Calculated properties

According to HSE, Ta on Zr's site next to interstitial O in monoclinic ZrO2 (P21/c) (charge 0, spin 1/2, about C1 symmetry, nucleus: Zr with 7 O at 2.06 to 2.30 Å, 3.12 Å from the atom with the most spin) (remark: this charge is never the stable one) has a spin-up minus spin-down electron count in the atom's Voronoi cell of -0.009 electrons, a s-orbital spin population in the atom's PAW sphere of -0.001 electrons and a d-orbital spin population in the atom's PAW sphere of -0.006 electrons.
According to r2SCAN ΔSCF on r2SCAN+rVV10 geometries, a C atom (bonded to 3 H and Si; one of 3 alike) of intact adsorbed SiMe3Cl on fluorinated monoclinic HfO2(001), with 7.6 bridging F per nm² (coverage 0.95 per nm²) (remark: not checked against measurements; one of several forms of this termination; the surface is metastable, as it has a lower form; at best metastable, as a reacted form is lower) has a shift of the carbon 1s binding energy from that of carbon bonded to 3 H and one Si in trimethylsilyl chloride vapour of -0.18 eV, a ΔBE_initial(C 1s) vs. C bonded to 3 H and Si in gas-phase SiMe3Cl of 0.89 eV and a core-hole screening contribution to the carbon 1s shift relative to C bonded to 3 H and Si in gaseous Me3SiCl of -1.07 eV.
According to r2SCAN with a full core hole, the O atom (of those within 4 Å) whose 1s level changes most at an O vacancy (charge 0) in amorphous In2O3 (remark: such values missed their lab check; a learned potential made the glass; most sites may ionize in a larger cell; some sites aren't minima in HSE06; some sites include a lasting rearrangement of the glass) has an O K-edge XAS centroid (528–548 eV, 1 eV broadening, calibrated to the measured ZnO peak, averaged over 21 sites) of 538.14 eV, a min E_centroid across 21 sites for O K-edge XAS (528–548 eV, 1 eV broadening, calibrated on the measured ZnO peak) of 537.64 eV, a highest O K-edge XAS centroid among 21 sites (528–548 eV window, 1 eV broadening, aligned to the experimental peak of ZnO) of 538.59 eV, an O K-edge centroid scatter (1σ, 21 sites) of 0.25 eV, a mean O K-edge centroid energy for O bonded to 3 In (8 sites, 528–548 eV window, 1 eV broadening, calibrated against the experimental ZnO peak) of 538.20 eV and a mean O K-edge centroid energy for O bonded to 4 In (13 sites, 528–548 eV window, 1 eV broadening, calibrated against the experimental ZnO peak) of 538.11 eV.
At the r2SCAN+rVV10 level, the band of the Si-B stretch of BH bonded to B and Si (mixed with the motion of the slab's own bonds; one mode per cell) at the reacting site after the step Si-H* + B2H6 → Si-B2H5* + H2 on Si(100)-(2×1), with one H on each dimer atom (1.2 nm² cell) (remark: not checked against measurements; the product may have lower forms) shows an infrared band strength per cell for out-of-plane polarisation of 1.7 km/mol.
According to HSE, Li on In's site in InAl3P4 (P-43m) (an ordered alloy) (remark: the host's gap may be too narrow) has a (0/-) charge transition level above the VBM of 0.45 eV, a (0/-) charge transition level below the CBM of 1.95 eV, a (-/2-) charge transition level above the VBM of 0.88 eV and a (-/2-) charge transition level below the CBM of 1.53 eV.
According to RPBE, diffusion of the interstitial O along the coincidence interface of tetragonal MoSi2(110) with Si-terminated 3C-SiC(111) (commensurate 4:9 interface supercell, rotated 0.1°, SiC strained -2%/-2.3%) (remark: the same calculation in r2SCAN missed its lab check; an idealized interface) has a segregation energy relative to the same defect in bulk MoSi2 (negative = favourable) of -4.05 eV.
At the r2SCAN+rVV10 level, a single Au adatom on diamond(111):H with every top C atom bearing one H (remark: this method missed its lab check on metal adatoms) shows an adsorption energy relative to the free atom (negative = bound) of -0.678 eV.
At the RPA@PBEsol//r2SCAN+rVV10 level, the reaction O(surface) + 2 HBr(g) → 2 Br(surface) + H2O(g) on initially bare C-type (bixbyite) Y2O3(111) after 2-for-1 substitution of Br for O at 1.5 O sites per square nanometer (A = 1.94 nm² per surface cell) (remark: not checked against measurements) shows a coverage-averaged reaction energy, 0 → this coverage of -3.71 eV.
At the PBEsol on HSE06 geometries level, a Pt_Ga center in wurtzite GaN (No. 186) (charge -1, spin 1, about C3v symmetry, nucleus: Pt with 4 N at 2.09 to 2.18 Å, part of the defect and with the most spin) (remark: transition-metal guests' couplings missed their lab check; much of the isotropic part may be the PAW potential's error; the orbital term is left out, and may be large) shows an A_iso(¹⁹⁵Pt) of -395 MHz.
According to LAK on r2SCAN geometries, an O atom (bonded to 1 In and 3 Zn; 2.77 Å from the defect) at an O vacancy with one H 3.9 Å away (charge -1; as H on metal; the missing O was bonded to 1 In and 3 Zn; the metals nearest to the vacant site are Zn at 1.5 Å, Zn at 1.7 Å, Zn at 1.8 Å, Zn at 2.6 Å and Zn at 2.9 Å) in amorphous ternary oxide containing indium and zinc in a mole ratio of 1 to 3 (remark: such values missed their lab check; a learned potential made the glass; metals trap two of the electrons, and in HSE06 such forms are almost never as stable as charge +1) has a NQCC C_Q for ¹⁷O of 2.84 MHz.
At the r²SCAN level, an O atom (bonded to 3 In and 1 Zn; 3.04 Å from the defect) at an O vacancy (charge 0; the missing O was bonded to 1 In and 2 Zn; nearest metals Zn at 1.6 Å, Zn at 1.6 Å, In at 1.8 Å, In at 3.1 Å and In at 3.6 Å) in amorphous ternary oxide containing indium and zinc in a mole ratio of 5 to 1 (remark: such values missed their lab check; a learned potential made the glass) shows a NQCC C_Q for ¹⁷O of -2.61 MHz and an electric-field-gradient (EFG) asymmetry η of 0.42.
At the r²SCAN level, Al on Sc's site next to F on O's site in cubic Sc2O3 (Ia-3) (charge 0, C1 symmetry) shows a ⟨d(Al–O)⟩ over 2 O neighbors of the defect Al of 1.909 Å, a F–Al bond length at the defect of 1.983 Å and a net integrated spin magnetization of 1 μ_B.
According to ωB97M-V without VV10//ωB97X-D3(BJ), gaseous SbCl2(OiPr) (name: dichloro(isopropoxo)antimony) (remark: not checked against measurements) has a mean electronic polarisability at zero frequency of 16.2 Å³.
At the r²SCAN level, the Σ11 (332)[1-10] symmetric tilt grain boundary in bcc Mo (stretched perpendicular to the GB plane at 0 K, in-plane lattice parameters fixed, bicrystal of 38 sites, 4.5 Å minimum width, GBs 13 Å apart, energy cutoff of 450 eV, strain measured from the undoped bicrystal length, tension taken as positive) shows an axial stress at an applied strain of 14.25% of 27.2 GPa.
At the HISS level, a V_Se center in zinc-blende ZnSe (No. 216) (overall spin moment 0 μB when the defect charge is +2, 1 μB when it is +1) (remark: one charge is never the lowest (negative U); such values missed their lab check) shows a Franck-Condon photoionization energy for electron release from charge +1 of 1.71 eV and a vertical PL energy, valence band hole captured by the defect at q = +1 of 1.15 eV.
At the optB88-vdW//rev-vdW-DF2 level, Rh(acac)3 adsorbed on Rh(111) precovered with 15.9 Zn per nm² (1.57 nm² cell, acac: acetylacetonate) (remark: the same calculation in rev-vdW-DF2 missed its lab check on clean surfaces; it binds differently on the clean surface) shows an adsorption energy difference from the bare surface (positive if weaker) of 1.81 eV.